Calculated properties

At the DFT-PBEsol level, tetragonal CeCoSb2 (space group P4/nmm, no. 129) (parallel spin configuration) shows an a-axis length of 4.315 Å, a length of lattice vector c of 9.361 Å, a D_calc of 8.434 g/cc and an avg. NN distance rNN of 2.803 Å.
At the HSE06+D3 level, Zr2SnS6 (space group P-3m1) (-2.4% biaxial strain in the (0001) plane) shows an a-axis length of 3.569 Å, a length of lattice vector c of 18.28 Å, a D_calc of 4.064 g/cc, an avg. NN distance rNN of 2.536 Å, a shortest S–X distance (X in the first shell) of 2.536 Å and a longest center-to-vertex distance in the S coordination polyhedron of 2.537 Å.
According to DFT-r2SCAN, orthorhombic ordered Hf1.5Ti0.5Pt3 (space group Amm2, no. 38) has an a-axis length of 4.842 Å, a lattice constant b of 4.844 Å, a length of lattice vector c of 14.59 Å, a D_calc of 17.02 g/cc, an avg. NN distance rNN of 2.719 Å and a shortest Ti–X distance (X in the first shell) of 2.671 Å.
At the DFT-r2SCAN level, orthorhombic V11Co (space group Immm, no. 71) (-1.2% uniaxial deformation along [001]) shows an a-axis length of 4.274 Å, a lattice constant b of 5.938 Å, a length of lattice vector c of 12.16 Å, a D_calc of 6.665 g/cc, an avg. NN distance rNN of 2.499 Å and a shortest V–X distance (X in the first shell) of 2.496 Å.